BeCdZnTe2Se (C2) by PET-OMat-S+D3(BJ) (machine-learned potential) -> E$_f$ -0.4 eV per atom
tetragonal Co2 Cu1 Hf1 (P4/mmm, no. 123) by optPBE-vdW -> E$_f$ -0.2 eV per atom
Ag2CdGeSe4 (I-4) by BLYP (remark: doubtful: it includes the strain energy of another functional's geometry) -> E$_f$ -0.3 eV per atom
CsLi2AsBr6 (R-3) by PET-OMat-S (machine-learned potential) -> E$_f$ -1.3 eV per atom
orthorhombic Se1 Ti3 (Cmcm, no. 63) by PBEsol -> E$_f$ -0.7 eV per atom
PdPtSn2S8 (P-1) by HSE06+D3(BJ) -> E$_f$ -0.5 eV per atom
rhombohedral In2 Sb1 Sn1 (R3m, no. 160) by r2SCAN+SOC (remark: doubtful: it includes the strain energy of another functional's geometry) -> E$_f$ 0.1 eV per atom
tetragonal C4 Ti1 V4 (I4/m, no. 87) by LDA (remark: doubtful: it includes the strain energy of another functional's geometry) -> E$_f$ -0.6 eV per atom
orthorhombic ordered Cd$_{0.5}$Mg$_{0.5}$S$_{0.25}$Se$_{0.75}$ (Amm2, no. 38) by HSE06 -> E$_f$ -1.1 eV per atom
monoclinic Cd1 Ge1 Li2 S2 Se2 (C2, no. 5) by HSE06 (remark: doubtful: it includes the strain energy of another functional's geometry) -> E$_f$ -0.9 eV per atom
trigonal Al2 As1 In4 Sb5 (P3m1, no. 156) by HSE06 -> E$_f$ -0.2 eV per atom
rhombohedral P1 Sc2 Sn1 (R$\bar{3}$m, no. 166) by LDA -> E$_f$ -1.2 eV per atom
hexagonal Al1 Si1 Ti6 (P$\bar{6}$m2, no. 187) by OFR2 (remark: doubtful: it includes the strain energy of another functional's geometry) -> E$_f$ -0.4 eV per atom
orthorhombic Ba1 Mg3 O5 Sr1 (Imm2, no. 44) by PBEsol -> E$_f$ -2.6 eV per atom
tetragonal Rh2 Sc3 Zn1 (P4/mmm, no. 123) by PBEsol -> E$_f$ -0.8 eV per atom
monoclinic PdSeO$_4$ (palladium selenate) (C2/c, no. 15) by LDA (remark: doubtful: it includes the strain energy of another functional's geometry) -> E$_f$ -0.7 eV per atom
trigonal Ag3 Te2 (P$\bar{3}$m1, no. 164) by rMS-RPBEl -> E$_f$ 0.0 eV per atom
tetragonal Ge1 Pt1 Ru3 Si3 (P4mm, no. 99) by r2SCAN -> E$_f$ -0.4 eV per atom
PdSe2F (C2221) by PBEsol -> E$_f$ -0.6 eV per atom
hexagonal As1 Li1 Sn1 (P6$_3$mc, no. 186) by PBEsol+D3(BJ) -> E$_f$ -0.3 eV per atom
Be2CdZnSe4 (R3m) by PET-MAD-S 1.6 (machine-learned potential) -> E$_f$ -0.8 eV per atom
HgCdSn2Sb4 (I-4) by PBEsol -> E$_f$ 0.0 eV per atom
orthorhombic Co1 Ir1 La1 Ti2 (Cmcm, no. 63) by r2SCAN -> E$_f$ -0.5 eV per atom
tetragonal As1 Sc2 (P4/nmm, no. 129) by BEEF-vdW -> E$_f$ -0.9 eV per atom